Simulation summary

Task: estimate the DFT-r2SCAN result for ZrHfS2Se2 (space group P-3m1) (-2% biaxial strain in the (0001) plane).
Answer: computed band gap 0.0 eV

Q: What does PBE+D3(BJ) give for CuBiSe2 (space group Pmmn) (+0.8% biaxial strain in the (010) plane)?
A: The volume is 23 Å³/atom.

Q: What does SevenNet-0 (machine-learned potential) give for YAlO3 (space group P3m1) (remark: without LO-TO splitting)?
A: The highest zone-center phonon frequency is 777 cm-1.

Task: estimate the DFT-PBEsol result for PbTiBa2O6 (space group I4/m) (on the lattice of Ba2ZrPbO6) (remark: without LO-TO splitting).
Answer: highest zone-center phonon frequency 640 cm-1

Q: What does DFT-PBEsol give for Ti3HfC2N2 (space group Pmm2) (+3% uniaxial strain along [010], other dimensions held)?
A: The density of states within about 0.2 eV of the Fermi level is 0.294 states/eV per atom, the energy relative to the unstrained cell is 15.85 meV/atom and the uniaxial stress, positive in tension is 15.87 GPa.

Task: estimate the DFT-PBE result for NbTaC2 (space group P4/mmm) (-0.75% biaxial strain in the (110) plane).
Answer: density of states within about 0.2 eV of the Fermi level 0.325 states/eV per atom and mean Fermi velocity 8.841 10⁵ m/s

Q: What does SevenNet-l3i5 (machine-learned potential) give for CoPtIr2Si4 (space group Pm)?
A: The shear modulus (Hill average) is 40.26 GPa and the Young's modulus (Hill average) is 111.9 GPa.

Q: What does DFT-PBEsol give for Bi2RbCsF8 (space group P2/m) (+1% biaxial strain in the (010) plane)?
A: The lattice constant a is 7.316 Å, the lattice constant b is 4.138 Å, the lattice constant c is 7.955 Å, the density is 5.712 g/cm³, the mean distance to the nearest neighbour is 2.407 Å and the shortest distance from F to its first shell of neighbours is 2.236 Å.